DFT results

amorphous Al2O3 with 7.2 OH per nm², reaction C6H15OSi* + H2 → C6H16OSi + H* at a full inhibitor layer of butyl(dimethylamino)dimethylsilane (bound by SiMe2(nBu)(NMe2) + H* → SiC6H15* + C2H7N; 2.7 per nm²), 1.11 nm² cell by r2SCAN+rVV10 (remark: one patch of a glass that a learned potential made; the slab has a lower form) => length of the new H-Al bond in the product 1.63 Å